DFT results

crystal; symmetry; system; theory; remark; formation energy [eV]
Sc-Cu-Sn compound ScCu8Sn3; #156; neutral vacant Sn site (next to 12 Cu and 4 Sn), supercell size: 36 atoms, reference: pure elements; MS-PBEl; doubtful: it includes the strain energy of another functional's geometry; 0.13
Mg-La-In compound Mg2La3In4; #12; neutral Mg-on-In antisite defect (3-fold site), supercell size: 36 atoms, reference: pure elements; DFT-HSE06; doubtful: it includes the strain energy of another functional's geometry; 1.04